Computed values

| compound | symmetry | functional | remark | energy of mixing from BeSiP2 and BeSiAs2 in the R3m structure [meV/atom] |
|---|---|---|---|---|
| Be$_{2}$Si$_{2}$AsP$_{3}$ | Pm, #6 | rSCAN | doubtful: it includes the strain energy of another functional's geometry | 16.03 |